trigonal CaZn2P2 in P-3m1, ε_biax = -1.5% in the (10-10) plane by PBE0 => calculated smallest direct gap 2.628 eV